1. CdHgTe2 (I-42d): r2SCAN theoretical minimum direct band gap 0.306 eV
2. trigonal Sn₂SSe₃ (P3̄m1, trigonal), using the Pt₂SSe₃ cell parameters: HSE06 theoretical minimum direct band gap 0.955 eV
3. tetragonal CsAgPo (P4/nmm, tetragonal), +3% biaxial (001) strain at constant perpendicular cell length: HSE06 theoretical minimum direct band gap 1.032 eV
4. CBrN (Pmmn), at 2 GPa: r2SCAN+D3(BJ) theoretical minimum direct band gap 5.310 eV
5. rhombohedral In₃AlAs₄ (R3m, rhombohedral), uniaxial strain ∥ [112̄0]: +1.6%: HSE12s theoretical minimum direct band gap 0.806 eV, energy relative to the unstrained structure 1.901 meV atom⁻¹, axial stress under uniaxial loading (tensile positive) 1.407 GPa
6. orthorhombic Cs₂AuCl (Cmcm, orthorhombic): PBEsol theoretical minimum direct band gap 0.431 eV
7. tetragonal InGa₂AlAs₄ (P4̄m2, tetragonal): PBEsol theoretical minimum direct band gap 0.367 eV
8. cubic InHgF₃ (Pm3̄m, cubic): evGW@r2SCAN theoretical minimum direct band gap 6.075 eV